monoclinic ZrO2 (P21/c), Cl on O's site next to Nb on Zr's site, charge -1, spin 1/2, on the O site with 3 Zr at a mean 2.09 Å, about C1 symmetry / PBEsol on HSE06 geometries / spin population summed over all Cl atoms 0.03 electrons / spin population summed over all Nb atoms 0.68 electrons / spin population summed over all O atoms 0.21 electrons / spin population summed over all Zr atoms 0.08 electrons